Calculated properties

With r²SCAN, we obtain for a V_N–Cl complex near the pseudomorphic Al0.25Ga0.75N/GaN(0001) interface (distance from interface 1 1.6 Å, within GaN, (0001) Ga-face in contact with Al0.25Ga0.75N) (remark: one site in one model; not checked against measurements) an E_bind of Cl (isolated-atom reference, positive = stable against loss of the atom), same charge +2 with and without the atom of 3.97 eV, a binding energy of Cl in the p-type limit (EF at the GaN VBM, free-atom reference, positive if bound) of 3.85 eV, a BE w.r.t. free Cl atom (positive = bound, midgap EF in GaN) of 2.67 eV and an E_bind(Cl) (isolated-atom reference, exothermic positive, EF = E_CBM of GaN) of 1.49 eV.

Calculations on a near-interface C dangling bond (three C–Si back bonds) in Al2O3/4H-SiC(0001) after Cl addition (1.1 Å from the Al2O3/4H-SiC(000-1) C-face interface (interface 2), on the 4H-SiC side) with HSE (remark: one site in one model; the site was built around H, so may be tight; a lower structure may be missing; the passivant doesn't stay bonded at the defect; the defect moves or rebonds away from this site; its depth differs with its charge; not checked against measurements) yield an E_bind of Cl (isolated-atom reference, positive = stable against loss of the atom), same charge -1 with and without the atom of 1.08 eV, an Eb vs. free Cl atom (EF = Ev + Eg/2 in 4H-SiC, > 0 if bound) of 1.08 eV and a Cl binding energy relative to the gas-phase atom (positive when bound, electron chemical potential at the 4H-SiC CBM) of 2.62 eV.